DFT results

We ran GGA-PBE on ScInSn in F-43m (on the lattice of ScAuSn) and found that its D(E) averaged from about 0.2 eV below to about 0.2 eV above E_F is 0.822 states/eV per atom, its average electron speed at the Fermi level is 4.115 10⁵ m/s, its C11 is 89.51 GPa, its C12 is 95.15 GPa and its C44 is -24.71 GPa.

We ran PET-MAD-S 1.6 (machine-learned potential) on GeScInTe4 in Cmme and found that its B_0 is 41 GPa.